{"compound": "zinc-blende GeSi", "space_group": "No. 216", "system": "defect pair of a B atom occupying a Ge lattice site and a missing Si atom, ordered compound, not a random alloy, M_tot(q = 0) = 1 μB, M_tot(q = -1) = 2 μB", "method": "DFT-r2SCAN", "remark": "the spin is unsure; such energies were too low in their lab check", "vertical emission energy for radiative capture of an electron by the defect in charge state 0 [eV]": 0.43, "vertical absorption energy for exciting an electron from the defect at charge -1 to the conduction band [eV]": 0.57, "vertical emission energy for recombination of a valence band hole with the defect in charge state -1 [eV]": 0.21, "vertical valence-band-to-defect transition energy, initial charge 0 [eV]": 0.34}